[HSE06] Cd3ZnS4 (P-43m): calculated band-gap energy = 2.38 eV
[r2SCAN] BaAg4 (C2/m): calculated band-gap energy = 0.00 eV